Computed values

Q: What does PBEsol on HSE06 geometries give for a gallium–aluminum defect pair (Ga_{In}–Al_{In}) in bixbyite In2O3 (charge +1, spin 1/2, on the In site with 6 O at a mean 2.18 Å and the In site with 6 O at a mean 2.19 Å, about C1 symmetry, nucleus: In with 6 O at 2.09 to 2.36 Å, 4.77 Å from the atom with the most spin)?
A: The quadrupole coupling eQVzz/h of ¹¹⁵In is -202 MHz and the net spin on the atom (in its Voronoi cell) is 0.002 electrons.